* Y2Ni3Cu (P63/mmc), neutral Cu-on-Y antisite, 36-atom cell, from the pure elements: LDA (remark: doubtful: it includes the strain energy of another functional's geometry) formation enthalpy 1.08 eV
* ScHf5C6 (C2/m), Nb substituting for Hf (site 1 of 3), 1 in 20: PBEsol substitutional energy 0.10 eV
* ZrI2Cl (Amm2, No. 38): LDA calculated largest energy gap near the Fermi level 0.619 eV, calculated HOMO-LUMO gap 0.000 eV
* VAg2KO4 (I-42m, No. 121), (100) slab, 5.8 Å thick film: HSE06 mean nearest-neighbour distance 1.965 Å, slab thickness between the outermost nuclei 4.617 Å, shortest interatomic distance 1.691 Å
* MnCa2SbO6 (P21/m, No. 11), Pt atom occupying a Mn lattice site (Pt_Mn), 1 of 4 replaced: HSE06 (remark: not the ground state) calculated HOMO-LUMO gap 0.000 eV, total spin magnetic moment of the cell 13 Bohr magnetons, largest local spin magnetic moment μ_spin 3.847 Bohr magnetons
* TaSi2 (P3112, No. 151), vanadium atom occupying a Si lattice site, 1 of 18 replaced: r2SCAN lattice parameter a 4.770 Å, length of lattice vector c 6.624 Å, average bond length at the dopant site (14 nearest neighbors) 2.834 Å, relative change in volume per atom 0.595 %
* NbYSi (I4/mmm, No. 139): PET-OMat-S (machine-learned potential) (remark: without LO-TO splitting) ω_max(Γ) 294 cm⁻¹
* Zn5PdPt4 (P4/mmm, No. 123): PET-MAD-S 1.6 (machine-learned potential) elastic modulus C44 92.63 GPa, isotropic Poisson ratio (VRH) 0.336, v_L (polycrystal) 4.181 km s⁻¹, transverse wave speed c_T in a polycrystalline solid 2.080 km s⁻¹, Θ_D (elastic) 287.5 K